First-principles data

[r2SCAN] Pt2K4Te3Se (#8): computed E_g^dir = 1.410 eV
[PBEsol] TaCu (R-3m): computed band-gap energy = 0.00 eV